First-principles data

crystal, symmetry, system, functional, remark, substitution energy [eV]
BeCdGeO4, "I-4, #82", "bismuth atom occupying a germanium lattice site, on 1 of 5 sublattice sites", HSE06, doubtful: it includes the strain energy of another functional's geometry, 4.41
Ti2Sn3S6Se4, "P3m1, #156", "arsenic atom occupying a selenium lattice site (site 1 of 4), on 1 of 12 sublattice sites", HSE06+D3(BJ), doubtful: it includes the strain energy of another functional's geometry, 1.86
luzonite (Cu3AsS4), -, "iridium atom occupying an arsenic lattice site, on 1 of 4 sublattice sites", PBEsol, -, 0.24
ScHfIrRh, "F-43m, #216", "nickel atom occupying a rhodium lattice site, on 1 of 8 sublattice sites", PBEsol, -, 0.83
Cu9SbAs2S12, "I-42m, #121", "phosphorus atom occupying an arsenic lattice site, on 1 of 4 sublattice sites", r2SCAN+SOC, doubtful: it includes the strain energy of another functional's geometry, -0.54
Ba3Pt4Sn4, "I-42m, #121", "lanthanum atom occupying a barium lattice site, on 1 of 9 sublattice sites", HSE06, doubtful: it includes the strain energy of another functional's geometry, -0.53
ZrVI6, P-31m, "Se substituting for I, 1 in 18", HSE06+D3(BJ), not the ground state; doubtful: it includes the strain energy of another functional's geometry, 1.26
SiO2, "Ibam, #72", "vanadium atom occupying a silicon lattice site (site 2 of 2), on 1 of 12 sublattice sites", SOGGA, doubtful: it includes the strain energy of another functional's geometry, 2.49
SiTe2, -, "antimony atom occupying a silicon lattice site in a sheet, on 1 of 8 sublattice sites", HSE06, doubtful: it includes the strain energy of another functional's geometry, 1.16
Ti2MnIr2CoAl2, "P-4m2, #115", "rhenium atom occupying a manganese lattice site, on 1 of 4 sublattice sites", PET-OMat-S (machine-learned potential), -, 0.31
Sr2CuO3, "Immm, #71", "aluminum atom occupying a copper lattice site, on 1 of 5 sublattice sites", r2SCAN+SOC, doubtful: it includes the strain energy of another functional's geometry, -3.48
layered LiNbO2, -, "nickel atom occupying a niobium lattice site, on 1 of 8 sublattice sites", PBEsol, doubtful, 4.92